Simulation summary

1. O-covered TiN(111) (1 ML O in the sites the next N layer would occupy), 1/3 of the O carrying H, reaction O-H* + MoO2Cl2 → O-MoOCl2(OH)*, slab cell with a surface area of 0.93 nm²: r²SCAN+rVV10 (remark: not checked against measurements) reaction energy (from the separated reactants to the adsorbed products) -1.49 eV
2. V_O defect in amorphous In-Zn oxide, In/Zn = 5/1, independent structural model 6 with 174 atoms: HISS + transition-state theory with r²SCAN prefactors (remark: a learned potential made the glass; not checked against measurements; the highest saddle's energy is only estimated) activation energy of the defect's diffusivity (charge +2, 100 to 400 °C) 1.40 eV, log10 of the diffusivity's Arrhenius prefactor in cm²/s (charge +2, 100 to 400 °C) -1.1
3. NiAl (Pm-3m), Ga on Al's site: DFT-r2SCAN relaxation volume (216-site supercell) 0.3 Å³, distance from the defect atom to the nearest Ni atom 2.48 Å, Bader charge of the Ga defect atom 0.18 e
4. reaction RuO₂I(g) + e⁻ → RuOI⁻(g) + O(g): B2GP-PLYP-D3(BJ)//ωB97X-D3(BJ) (remark: not checked against measurements) thermochemical threshold energy at 0 K 3.06 eV
5. C_i in the Ru(0001)/a-SiO₂/Ru(0001) stack with 1.1 excess O per nm², 1.0 Å from the outermost atomic plane of the electrode at interface 1, 10.5×10¹³ cm⁻²: LAK (remark: one site in one model) number of Bader electrons that the electrode gains from the defect -0.72, Bader charge of the C atom -0.74 e
6. isolated Co⁰–Co⁰ atom pair, unrestricted formalism, lowest electronic state obtained: scalar-relativistic ωB97M-V (remark: unlike r2SCAN's) net number of unpaired spins (1.4 Å apart) 2, net number of unpaired spins (1.8 Å apart) 4, net number of unpaired spins (2 Å apart) 0.00
7. gas-phase dissociative ionization e⁻ + PCl2(NHMe) → PCl2⁺ + NHMe + 2 e⁻: PBE0-D3(BJ)//ωB97X-D3(BJ) (remark: not checked against measurements) thermochemical threshold energy at 0 K 11.88 eV
8. amorphous WO3 with 4.1 OH per nm² (a model of tungsten's native oxide), MoO2Cl2 adsorbed on a full inhibitor layer of acetic acid (bound by AcOH + OH* → C2H3O2* + H2O; 3.4 per nm²), 1.46 nm² cell: transition-state theory on optB88-vdW//r²SCAN+rVV10 (remark: not checked against measurements; one patch of a glass that a learned potential made; with estimated vibrations) Arrhenius activation energy of molecular desorption (400 °C) 0.91 eV, log10 of the rate constant of molecular desorption in s⁻¹ (250 °C) 9.1, log10 of the rate constant of molecular desorption in s⁻¹ (400 °C) 11.1, log10 of the rate constant of molecular desorption in s⁻¹ (550 °C) 12.3